First-principles data

r2SCAN+SOC gives the (010) surface of HfTa2MoC4 in C2/m (7.9 Å film) a D(E) averaged from about 0.2 eV below to about 0.2 eV above E_F of 0.455 states/eV per atom. rev-vdW-DF2 gives a sheet of 1T-TaS2 in P-3m1 (5 layers) a D(E) averaged from about 0.2 eV below to about 0.2 eV above E_F of 0.513 states/eV per atom. HSE06 predicts that a thin film exposing the (10-10) face of La2Pd6Al (about 10 Å thick (on the ordered crystal's own axes), with Lu for the outermost La) has a D(E) averaged from about 0.2 eV below to about 0.2 eV above E_F of 0.287 states/eV per atom. r2SCAN predicts that the (110) surface of MgHf2In3 in P4/mmm (6.6 Å film) (remark: doubtful) has a D(E) averaged from about 0.2 eV below to about 0.2 eV above E_F of 0.724 states/eV per atom. r2SCAN gives Ta6VFe(100) in I4/mmm (11.2 Å film) a D(E) averaged from about 0.2 eV below to about 0.2 eV above E_F of 1.030 states/eV per atom. HSE06 predicts that TiTaNb2N4(110) in P4mm (6.5 Å film) has a D(E) averaged from about 0.2 eV below to about 0.2 eV above E_F of 0.225 states/eV per atom. PBEsol gives ZrTa5Ru6(001) in P2/m (20.4 Å film) a D(E) averaged from about 0.2 eV below to about 0.2 eV above E_F of 0.689 states/eV per atom. WC gives hcp Ba(0001) (14.2 Å film) a D(E) averaged from about 0.2 eV below to about 0.2 eV above E_F of 1.873 states/eV per atom. vdW-DF-cx gives Co3Ni(10-10) in P63/mmc (8.5 Å film) a D(E) averaged from about 0.2 eV below to about 0.2 eV above E_F of 0.879 states/eV per atom, a spin polarization around the Fermi energy of -59.34 % and a highest spin magnetic moment among all atomic sites of 1.790 μ_B. optB88-vdW gives Zr5Zn(110) in P4/mmm (8.9 Å film) a D(E) averaged from about 0.2 eV below to about 0.2 eV above E_F of 1.489 states/eV per atom. HSE06 gives BaIrGa2(10-10) in R-3m (12.3 Å film) a D(E) averaged from about 0.2 eV below to about 0.2 eV above E_F of 0.419 states/eV per atom. PBEsol predicts that W5Ag3(100) in Immm (8.3 Å film) has a D(E) averaged from about 0.2 eV below to about 0.2 eV above E_F of 0.801 states/eV per atom.